{"formula": "diamond-cubic Ge", "sg": "Fd-3m", "case": "vacancy of Ge next to interstitial F, at the measured lattice, charge +1, atom: Ge with 1 F at 1.84 Å and 3 Ge at 2.42 to 2.46 Å, 1.8 Å from the defect", "xc": "HSE06 ΔSCF on r2SCAN geometries", "remark": "such values missed their lab check; one k-point can split like atoms by about 0.3 eV", "Ge 2p core-level shift relative to the perfect crystal [eV]": 0.83}